Calculated properties

1. Rh in Fm-3m, step along [010] on the (100) surface, unreconstructed, one layer high, from the vicinal (301) surface with terraces 5.7 Å wide: PBEsol drop in ledge energy per repeat length on geometry optimization 77 meV, number of extra broken bonds per step period relative to the terraces (3.20 Å cutoff) 2, repeat distance along the step 3.77 Å, step height h 1.89 Å
2. CoSi2 (cobalt disilicide), {100}-microfaceted close-packed step (A step) on the (111) surface, CaF2 structure, single-trilayer step on unreconstructed (113) vicinal, complete Si/Co/Si terraces of width 5.4 Å, minimum-energy PBEsol edge termination at the center of the chemical potential window, 5-coordinate Si as its least coordinated site, 1 additional Si per edge repeat compared with bulk plus terraces: PBEsol drop in ledge energy per repeat length on geometry optimization 66 meV, number of extra broken bonds per step period relative to the terraces (2.76 Å cutoff) 2.67, repeat distance along the step 3.76 Å, step height h 3.07 Å
3. RuAl (ruthenium aluminide) in #221, surface step running in the [011] direction on the (100) facet with aluminum termination, unreconstructed, stoichiometric single-layer step, from vicinal (5 -1 1) with terrace width 10.5 Å, most stable edge termination in PBEsol at midpoint chemical potentials, its lowest-coordinated atom being 6-fold coordinated Al: PBEsol drop in ledge energy per repeat length on geometry optimization -152 meV, number of extra broken bonds per step period relative to the terraces (3.09 Å cutoff) 6, repeat distance along the step 4.21 Å, step height h 2.98 Å
4. NiSi2, B step (close-packed, with a triangular microfacet) on the (111) surface, fluorite structure, unreconstructed, terrace ending in a whole Si-Ni-Si layer, one layer high, from the vicinal (553) surface with terraces 14.3 Å wide, second lowest-energy edge termination in PBEsol at midway chemical potentials, whose least coordinated atom is Ni with 4 neighbours, with 1 fewer Si atom per period than the crystal and its terraces would have: PBEsol drop in ledge energy per repeat length on geometry optimization 342 meV, number of extra broken bonds per step period relative to the terraces (2.80 Å cutoff) 3.33, repeat distance along the step 3.81 Å, step height h 3.11 Å
5. TiN in Fm-3m, step along [011] on the (100) surface, unreconstructed, one layer high, from the vicinal (5 -1 1) surface with terraces 7.4 Å wide, lowest-energy edge termination in PBEsol at midway chemical potentials, whose least coordinated atom is N with 3 neighbours, with 0.5 more N atoms per period than the crystal and its terraces would have: PBEsol drop in ledge energy per repeat length on geometry optimization 658 meV, number of extra broken bonds per step period relative to the terraces (2.53 Å cutoff) 2, repeat distance along the step 2.98 Å, step height h 2.11 Å
6. Ru (ruthenium) in #194, densely packed steps that alternate between A and B on the (0001) facet, unreconstructed monatomic steps, vicinal (01-19) surface, terrace width 10.5 Å, averaged over the two alternating steps: PBEsol drop in ledge energy per repeat length on geometry optimization 113 meV, number of extra broken bonds per step period relative to the terraces (3.15 Å cutoff) 2, repeat distance along the step 2.69 Å, step height h 2.12 Å
7. Cu (copper) in #225, surface step with line direction [001] on the (110) plane, unreconstructed, monatomic step, from vicinal (650), terrace width 13.9 Å: PBEsol drop in ledge energy per repeat length on geometry optimization 6 meV, number of extra broken bonds per step period relative to the terraces (3.03 Å cutoff) 1, repeat distance along the step 3.57 Å, step height h 1.26 Å
8. MoSi2 (molybdenum disilicide), surface step with line direction [1-11] on the (110) plane, C11b structure, unreconstructed, one layer high, from the vicinal (3 2 -1) surface with terraces 9.8 Å wide, third lowest-energy edge termination in PBEsol at midway chemical potentials, whose least coordinated atom is Mo with 5 neighbours, with 1 fewer Si atom per period than the crystal and its terraces would have: PBEsol drop in ledge energy per repeat length on geometry optimization 194 meV, number of extra broken bonds per step period relative to the terraces (3.13 Å cutoff) 4, repeat distance along the step 4.52 Å, step height h 2.26 Å